| Crystal | Symmetry | Theory | Remark | Enthalpy of mixing ΔH_mix from the I4/m end members Nb5Te4 and Ta5Te4 [meV per atom] |
|---|---|---|---|---|
| Ta4NbTe4 | I4/m, #87 | LDA | doubtful: it includes the strain energy of another functional's geometry | 24.76 |
| Ta2Nb3Te4 | Cm, #8 | MACE-MPA-0 (machine-learned potential) | doubtful: the cell and its end members may not have kept one structure | 10.99 |